Simulation summary

At the r²SCAN+rVV10 level, the reaction H2O(g) → OH* + H* (dissociative adsorption; OH goes to the Sn atom and H to the Ge atom) at the two atoms of one dimer (bare Ge and bare Sn) on H-terminated Ge(001)-(2×1) except at the reaction site (2.56 nm² cell) shows an interatomic distance of the newly created O-Sn bond in the reaction product of 1.99 Å and an interatomic distance of the newly created H-Ge bond in the reaction product of 1.54 Å.